At the GGA-PBEsol level, rhombohedral La2MgSi2S2 in R-3m, No. 166 shows a ΔHf of -1.3 eV atom⁻¹.
According to r²SCAN+U, orthorhombic NiFeF4 in Cmmm, No. 65 has a maximum local magnetic moment of 3.46 Bohr magnetons, a magnetization of 0.33 T and an E(lowest non-FM order) − E(FM) of -18 meV per magnetic atom.
At the r²SCAN level, monoclinic BaMg2BiSb in P2/m, No. 10 shows a D_calc of 5.14 g/cm³, an energy above the convex hull of competing phases of 2 meV/atom and an energy of cohesion of 2.93 eV atom⁻¹.
According to BSE on r²SCAN, Ga3N2O2F11 in C2/m has a linear dichroism in N K-edge XAS of 25.94 Mb and a Bethe-Salpeter exciton binding energy Eb of the first N 1s absorption peak of 7.5 eV.
According to r²SCAN+rVV10, tetragonal LiBeN in P4/nmm, No. 129 has a D_calc of 2.33 g/cm³, an energy above the convex hull of competing phases of 30 meV/atom and an energy of cohesion of 4.43 eV atom⁻¹.
According to r²SCAN, CuNiSe2 in P-3m1 has a computed E_gap of 0.0 eV.
At the GW (G0W0@r²SCAN) level, coesite (silica) shows a computed E_gap of 9.5 eV. In experiments on SiO2 (quartz, P3121), the band gap is 9.0 eV (approximate).
At the r²SCAN with the gap of HSE06, with independent particles level, trigonal ordered Mg0.5Zn0.5Be2N2 in P-3m1, No. 164 (gap: HSE06) shows a largest principal refractive index in the long-wavelength limit of 2.21 and an E0 (Wemple-DiDomenico model) of 9.5 eV.
At the HSE level, Mg6SiO8 in Fm-3m shows a magnetization M of 0.0 μ_B/atom.
According to r²SCAN, monoclinic HgAs2 in P21/c, No. 14 has a magnetization M of 0.0 μ_B/atom.
At the r²SCAN+rVV10 level, Pd2P3S in C2/c shows a bulk modulus B of 89 GPa.
At the GGA-PBEsol level, monoclinic Y4ZrRh2N (111) in C2/c, No. 15 shows a γ_surf of 1.4 J/m2.
According to r²SCAN, the (112) surface of CuBe2BS4 in P-42m has a γ_surf of 0.7 J/m2.
According to r²SCAN+DMFT at 600 K with a fixed double counting, orthorhombic FeCoB2 in Pmn21, No. 31 (double counting: fixed, bands: r2scan, kelvin: 600) has a relative change in ρ at one-tenth of the assumed scattering rate of 35 % and a κe(600 K) from paramagnetic DMFT of 9.1 W/(m·K).
According to r²SCAN, CaNiCo2O6 in C2/m has a bulk modulus B of 132 GPa.
According to Meep, on r²SCAN with the gap of HSE06, NaLi11Ag6BiSb5 in P-4m2 has a wire-grid polarizer transmittance at 365 nm of 58 %.